First-principles data

crystal, symmetry, case, method, remark, result
As1 Cu1 Na2, "Cmcm, no. 63", -, DFT-HSE06, doubtful: it includes the strain energy of another functional's geometry, formation energy -0.5 eV per atom
ordered Mg0.5Zn0.5TlF3, "Fm-3m, no. 225", "copper incorporated on the zinc sublattice, site fraction 1/4", DFT-HSE06, doubtful, theoretical widest gap near the Fermi level 2.907 eV
Pt2Cu3, C2/m, "neutral Pt vacancy, 30-atom cell, Pt-rich", DFT-r2SCAN, -, formation energy 1.3 eV
Co2 Cu1 Pt3, "P4/mmm, no. 123", -, PBEsol+DMFT, -, largest lasting moment of a d shell in the paramagnet 1.465 μB; largest instantaneous moment of a d shell 1.857 μB; mass enhancement of the quasiparticles 3.097